When ordered Cs$_{1.5}$K$_{1.5}$Sb (space group R$\bar{3}$m) is calculated with r2SCAN meta-GGA, the average volume per atom is 58.0 Å3/atom.